Calculations on Cu migration by the vacancy mechanism in RuAl in Pm-3m (on Al's site, paired with a vacancy of Al) with optB86b-vdW on r2SCAN geometries (remark: the same calculation in r2SCAN missed its lab check; a structure wasn't relaxed in its final electronic state; an upper bound; the vacancy wasn't relaxed in its final electronic state) yield a Q at fixed vacancy concentration of 2.89 eV. With r2SCAN, we obtain for vacancy-assisted Al migration in dimolybdenum nitride (Mo₂N) in I4₁/amd (on the Mo sublattice, in a pair with one Mo vacancy) (remark: this method missed its lab check; the host's order may not be its lowest; the perfect host can distort, which makes this less sure; may not be converged with the cell's size) a Q at fixed vacancy concentration of 2.77 eV. Calculations on vacancy-assisted Ru migration in ditantalum nitride (Ta₂N) in P3̄1m (on the Ta sublattice, in a pair with one Ta vacancy) with PBEsol on r2SCAN geometries (remark: the same calculation in r2SCAN missed its lab check) yield a Q at fixed vacancy concentration of 2.85 eV. Calculations on vacancy-assisted Ge migration in copper dialuminide (CuAl₂) in I4/mcm (on the Al sublattice, in a pair with one Al vacancy) with RPBE on r2SCAN geometries (remark: the same calculation in r2SCAN missed its lab check) yield a Q at fixed vacancy concentration of 0.50 eV. With optB86b-vdW on r2SCAN geometries, we obtain for vacancy-assisted Co migration in molybdenum mononitride (MoN) in Pnma (substituting for Mo, with an Mo vacancy partner, cell setting b < c < a) (remark: the same calculation in r2SCAN missed its lab check; the perfect host can distort, which makes this less sure) a Q at fixed vacancy concentration of 2.27 eV. With PBEsol on r2SCAN geometries, we obtain for vacancy-assisted Co migration in tantalum disilicide (TaSi₂) in P6₂22 (on the Ta sublattice, in a pair with one Ta vacancy) (remark: the same calculation in r2SCAN missed its lab check; an upper bound; a lower path may be missing) a Q at fixed vacancy concentration of 5.11 eV. Calculations on vacancy-assisted Au migration in titanium carbide (TiC) in Fm3̄m (on the C sublattice, in a pair with one C vacancy) with RPBE on r2SCAN geometries (remark: the same calculation in r2SCAN missed its lab check) yield a Q at fixed vacancy concentration of 2.76 eV. With PBEsol on r2SCAN geometries, we obtain for vacancy-assisted Cu migration in tungsten carbide (WC) in P6̄m2 (on the W sublattice, in a pair with one W vacancy) (remark: the same calculation in r2SCAN missed its lab check) a Q at fixed vacancy concentration of 2.79 eV. With PBEsol on r2SCAN geometries, we obtain for vacancy-assisted Na migration in titanium trialuminide (TiAl₃) in I4/mmm (on the Al sublattice, in a pair with one Al vacancy) (remark: the same calculation in r2SCAN missed its lab check; an upper bound) a Q at fixed vacancy concentration of 0.89 eV. Calculations on vacancy-assisted Pd migration in titanium disilicide (TiSi₂) in Fddd (replacing silicon, with a silicon-site vacancy as its partner, axes labelled in order of increasing length a, b, c) with r2SCAN (remark: this method missed its lab check; an upper bound) yield a Q at fixed vacancy concentration of 0.35 eV. Calculations on vacancy-assisted Fe migration in titanium nitride (TiN) in Fm3̄m (on the Ti sublattice, in a pair with one Ti vacancy) with optB86b-vdW on r2SCAN geometries (remark: the same calculation in r2SCAN missed its lab check) yield a Q at fixed vacancy concentration of 3.04 eV. With PBEsol on r2SCAN geometries, we obtain for vacancy-assisted Pt migration in tungsten disilicide (WSi₂) in I4/mmm (on the W sublattice, in a pair with one W vacancy) (remark: the same calculation in r2SCAN missed its lab check; may not be converged with the cell's size; an upper bound) a Q at fixed vacancy concentration of 6.22 eV.